DFT results

formula & space group & case & theory & result \\
\hline
NaLaRuH6 & F-43m & +4.5% shear strain between [001] and [110] & DFT-r2SCAN & calculated band gap 2.62 eV \\
Al3P2As & Imm2 & at 1 GPa & DFT-PBEsol & calculated smallest direct gap 1.419 eV \\